Calculated properties

Fe<sub>2</sub>YGeP (I4mm) was studied in r2SCAN meta-GGA, where its log moment slope with log volume equals 0.65 and its hydrostatic bulk modulus equals 125 GPa.

Within r2SCAN meta-GGA, Ti<sub>4</sub>CoPd intermetallic (P4/mmm) is found to have a log moment slope with log volume of 2.17 and a hydrostatic bulk modulus of 146 GPa.

Within r2SCAN meta-GGA, Hf2Ti3Ni2 (C2/m) is found to have a log moment slope with log volume of 1.68 and a hydrostatic bulk modulus of 134 GPa.

Ni<sub>2</sub>CrSe<sub>4</sub> (nickel chromium selenide) (Imma) was studied in r2SCAN meta-GGA, where its log moment slope with log volume equals 2.18 and its hydrostatic bulk modulus equals 73.4 GPa.

Within r2SCAN meta-GGA, ScZrN (scandium zirconium nitride) (P3m1) is found to have a log moment slope with log volume of -1.21 and a hydrostatic bulk modulus of 123 GPa.

Within r2SCAN meta-GGA, EuNiGe<sub>2</sub> (europium nickel germanide) (Cmcm) is found to have a log moment slope with log volume of 0.06 and a hydrostatic bulk modulus of 86.5 GPa.

Nb2FeIn (P4/mmm) was studied in r2SCAN meta-GGA, where its log moment slope with log volume equals 1.49 and its hydrostatic bulk modulus equals 147 GPa.

Within r2SCAN meta-GGA, Hf4CoNiP2 (Pm) is found to have a log moment slope with log volume of 9.75 and a hydrostatic bulk modulus of 169 GPa.

Within r2SCAN meta-GGA, Mo2CrIr5 (Amm2) is found to have a log moment slope with log volume of 2.94 and a hydrostatic bulk modulus of 315 GPa.

Sr<sub>3</sub>Al<sub>2</sub>TaO<sub>9</sub> (strontium aluminum tantalum oxide) (P-3m1) was studied in r2SCAN meta-GGA, where its log moment slope with log volume equals 0.29 and its hydrostatic bulk modulus equals 179 GPa.

Ti3ZnIn (C2/m) was studied in r2SCAN meta-GGA, where its log moment slope with log volume equals 4.17 and its hydrostatic bulk modulus equals 102 GPa.

Cu<sub>9</sub>P<sub>8</sub>O<sub>32</sub> (P-1) was studied in r2SCAN meta-GGA, where its log moment slope with log volume equals -0.15 and its hydrostatic bulk modulus equals 49.4 GPa.

Y<sub>5</sub>Al intermetallic (P4/mmm) was studied in r2SCAN meta-GGA, where its log moment slope with log volume equals 0.42 and its hydrostatic bulk modulus equals 45.7 GPa.

Sc<sub>2</sub>TiIn intermetallic (Cmcm) was studied in r2SCAN meta-GGA, where its log moment slope with log volume equals 0.39 and its hydrostatic bulk modulus equals 73.6 GPa.

Ti<sub>4</sub>Co<sub>5</sub>Ga intermetallic (P4/mmm) was studied in r2SCAN meta-GGA, where its log moment slope with log volume equals 2.11 and its hydrostatic bulk modulus equals 164 GPa.

Within r2SCAN meta-GGA, MnZn<sub>15</sub> intermetallic (P-6m2) is found to have a log moment slope with log volume of 0.59 and a hydrostatic bulk modulus of 94.3 GPa.

VCr2Ir5 (Immm) was studied in r2SCAN meta-GGA, where its log moment slope with log volume equals 1.67 and its hydrostatic bulk modulus equals 287 GPa.

Within r2SCAN meta-GGA, Fe<sub>13</sub>Co<sub>2</sub> intermetallic (C2/m) is found to have a log moment slope with log volume of 0.53 and a hydrostatic bulk modulus of 183 GPa.

Nb<sub>2</sub>La<sub>2</sub>Ge<sub>2</sub>N (I4/mmm) was studied in r2SCAN meta-GGA, where its log moment slope with log volume equals 1.31 and its hydrostatic bulk modulus equals 99.7 GPa.

TiNbVAl (F-43m) was studied in r2SCAN meta-GGA, where its log moment slope with log volume equals 1.58 and its hydrostatic bulk modulus equals 130 GPa.

La4NiIr (C2/m) was studied in r2SCAN meta-GGA, where its log moment slope with log volume equals -1.28 and its hydrostatic bulk modulus equals 18.0 GPa.

Cr<sub>5</sub>P<sub>3</sub> (chromium phosphide) (I4/mcm) was studied in r2SCAN meta-GGA, where its log moment slope with log volume equals 3.22 and its hydrostatic bulk modulus equals 82.1 GPa.

Within r2SCAN meta-GGA, Sc<sub>8</sub>MnAl<sub>2</sub> intermetallic (Immm) is found to have a log moment slope with log volume of 1.52 and a hydrostatic bulk modulus of 60.6 GPa.

Within r2SCAN meta-GGA, Sc2FePt9 (P4/mmm) is found to have a log moment slope with log volume of 0.64 and a hydrostatic bulk modulus of 228 GPa.